First-principles data

When a lone Sn adatom at a square-microfaceted A step on Ni(111) is calculated with r2SCAN+rVV10 (remark: this method missed its lab check on metal adatoms), the Ead at the lower side of the step edge (isolated-atom reference, negative = stable) is -5.185 eV. When an isolated Cu adatom at the B-type step (triangular microfacet) on Os(0001) is calculated with r2SCAN+rVV10 (remark: this method missed its lab check on metal adatoms), the Ead at the lower side of the step edge (isolated-atom reference, negative = stable) is -4.283 eV. We ran RPBE on a lone W adatom at a square-microfaceted A step on Pd(111) (remark: the same calculation in r2SCAN+rVV10 missed its lab check on metal adatoms; the adatom is metastable, as it's lower once it enters or rearranges the surface; the slab's magnetism may be an artefact) and found that its Ead at the lower side of the step edge (isolated-atom reference, negative = stable) is -6.417 eV. When a single Ag adatom at a close-packed step of Ta(110) is calculated with r2SCAN+rVV10 (remark: this method missed its lab check on metal adatoms; the slab's magnetism may be an artefact), the Ead at the lower side of the step edge (isolated-atom reference, negative = stable) is -3.703 eV. When a single Zn adatom at a close-packed step of Mo(110) is calculated with r2SCAN+rVV10 (remark: this method missed its lab check on metal adatoms; the slab's magnetism may be an artefact), the Ead at the lower side of the step edge (isolated-atom reference, negative = stable) is -2.521 eV. We ran r2SCAN+rVV10 on a lone Hf adatom at a square-microfaceted A step on Cu(111) (remark: this method missed its lab check on metal adatoms; the adatom is metastable, as it's lower once it enters or rearranges the surface) and found that its Ead at the lower side of the step edge (isolated-atom reference, negative = stable) is -5.680 eV. We ran RPBE on an isolated Ag adatom at the B-type step (triangular microfacet) on Rh(111) (remark: the same calculation in r2SCAN+rVV10 missed its lab check on metal adatoms) and found that its Ead at the lower side of the step edge (isolated-atom reference, negative = stable) is -2.316 eV.